Within ωB97X-D3(BJ), the gas-phase oxidative addition PtCl2(CO)2 + SiHCl3 → PtH(SiCl3)Cl2(CO)2 is found to have a q_Hirshfeld(Pt) in the first reactant of 0.33 e, a length of the silicon–hydrogen bond that reacts in the second reactant of 1.47 Å, a Mayer bond order in reactant 2 of the Si–H bond involved in the reaction of 0.94 and a Hirshfeld (stockholder) charge of silicon in the second reactant of 0.35 e.